Calculated properties

Compound, Space group, Case, Functional, Remark, Result, measured
cubic InSnZn2, "Fm-3m, #225", -, MS-PBEl, doubtful, average Fermi velocity 10.38 10⁵ m/s, -
orthorhombic CuPS, "Pmn2_1, #31", -, MACE-MPA-0 (machine-learned potential), without LO-TO splitting, highest phonon wavenumber at q = 0 (without LO–TO splitting) 382 1/cm, -
brookite O2Ti, -, -1.6% strain applied along the [001] axis, r2SCAN+D3(BJ)-ATM, -, static ε_r 58, "unstrained O2Ti (brookite, Pbca): static permittivity = 80 (natural mineral sample)"
triclinic CdHg5S2Se4, "P1, #1", -1% (001) biaxial strain, CAM-B3LYP, -, calculated smallest valence-to-conduction band gap at the same k-point 2.470 eV, -
orthorhombic Eu2GeMg2Si, "Pmc2_1, #26", -, r2SCAN, -, magnetic moment 2.3 Bohr magnetons per atom, -
orthorhombic InZn, "Pmmn, #59", -, optB86b-vdW, -, calculated electronic band gap 0.0 eV, -
trigonal S2Se3TeZn6, "P3m1, #156", -, Stillinger-Weber (force field), -, average volume per atom 23 Å3/atom, -
monoclinic AgTe2, "C2/c, #15", -, PET-OMat-S (machine-learned potential), -, enthalpy of formation 0.0 eV/atom, -
BaMg2N2, P-3m1, -, BEEF-vdW, -, calculated electronic band gap 1.1 eV, -
orthorhombic O5Sc2Si, "Cmc2_1, #36", -, MACE-MPA-0 (machine-learned potential), without LO-TO splitting, highest phonon wavenumber at q = 0 (without LO–TO splitting) 994 1/cm, -
monoclinic Br2CaI2K2, "Cm, #8", -, GW (G0W0 from r2SCAN), -, calculated electronic band gap 6.0 eV, -
cubic FeMnSnTa, "F-43m, #216", -, HSE06, -, calculated smallest valence-to-conduction band gap at the same k-point 2.016 eV; hole effective mass (harmonic mean over directions) 0.489 m₀; polycrystalline shear modulus in the Voigt-Reuss-Hill approximation 151.9 GPa; VRH Young's modulus 375.1 GPa; elastic tensor component C11 430.1 GPa; elastic tensor component C12 137.7 GPa, -